Task: estimate the r2SCAN+rVV10 result for YZr2O5Cl (P-3m1).
Answer: average volume per atom 13.5 Å³/atom

Q: What does DFT-r2SCAN give for KRh4Zn2As2 (P4/mmm)?
A: The average volume per atom is 17.7 Å³/atom.

Q: What does DFT-r2SCAN give for K2HfO3 (P63/mcm)?
A: The average volume per atom is 15.1 Å³/atom.

Task: estimate the r2SCAN+U+rVV10 result for Cu2Si3O7 (Cmc21).
Answer: average volume per atom 14.8 Å³/atom